{"formula": "double perovskite NaLaMgTeO6", "xc": "r2SCAN meta-GGA", "mean Na Bader volume [Å³]": 8.8, "mean La Bader volume [Å³]": 17.1, "mean Mg Bader volume [Å³]": 4.6, "mean Te Bader volume [Å³]": 8.2, "mean O Bader volume [Å³]": 13.8}
{"formula": "PdN4H12I8", "sg": "P21/m, monoclinic", "xc": "r2SCAN+rVV10", "mean Pd Bader volume [Å³]": 18.8, "mean N Bader volume [Å³]": 14.1, "mean H Bader volume [Å³]": 3.8, "mean I Bader volume [Å³]": 46.5}
{"formula": "Na2CuFeO4", "sg": "P2/m, monoclinic", "xc": "r2SCAN+U", "mean Na Bader volume [Å³]": 7.5, "mean Cu Bader volume [Å³]": 8.1, "mean Fe Bader volume [Å³]": 7.6, "mean O Bader volume [Å³]": 13.0}
{"formula": "PbTe2", "sg": "Pnnm, orthorhombic", "xc": "r2SCAN+rVV10", "mean Pb Bader volume [Å³]": 28.7, "mean Te Bader volume [Å³]": 43.1}
{"formula": "C14H10F4I2N6", "sg": "P21/c, monoclinic", "xc": "r2SCAN+rVV10", "mean C Bader volume [Å³]": 9.0, "mean H Bader volume [Å³]": 5.1, "mean N Bader volume [Å³]": 15.4, "mean I Bader volume [Å³]": 41.1, "mean F Bader volume [Å³]": 15.0}
{"formula": "La2Co2SiC", "sg": "Immm", "xc": "r2SCAN meta-GGA", "mean La Bader volume [Å³]": 22.5, "mean Co Bader volume [Å³]": 15.5, "mean Si Bader volume [Å³]": 21.5, "mean C Bader volume [Å³]": 12.7}
{"formula": "AgCu3V4O12", "sg": "Im-3, cubic", "xc": "r2SCAN meta-GGA", "mean Ag Bader volume [Å³]": 14.0, "mean Cu Bader volume [Å³]": 9.1, "mean V Bader volume [Å³]": 6.5, "mean O Bader volume [Å³]": 10.3}
{"formula": "TiTa3Mn2", "sg": "P4/mmm", "xc": "r2SCAN meta-GGA", "mean Ti Bader volume [Å³]": 11.3, "mean Ta Bader volume [Å³]": 17.3, "mean Mn Bader volume [Å³]": 14.0}
{"formula": "V2Pd5Pt5", "sg": "C2/m, monoclinic", "xc": "r2SCAN meta-GGA", "mean V Bader volume [Å³]": 9.3, "mean Pd Bader volume [Å³]": 14.7, "mean Pt Bader volume [Å³]": 17.0}
{"formula": "AgTe", "sg": "C2/m, monoclinic", "xc": "r2SCAN+rVV10", "mean Ag Bader volume [Å³]": 19.1, "mean Te Bader volume [Å³]": 31.7}
{"formula": "Y8PdZn2", "sg": "C2/m, monoclinic", "xc": "r2SCAN meta-GGA", "mean Y Bader volume [Å³]": 22.7, "mean Pd Bader volume [Å³]": 41.8, "mean Zn Bader volume [Å³]": 37.5}
{"formula": "La3GaI3", "sg": "I4132, cubic", "xc": "r2SCAN+rVV10", "mean La Bader volume [Å³]": 25.9, "mean Ga Bader volume [Å³]": 37.7, "mean I Bader volume [Å³]": 46.9}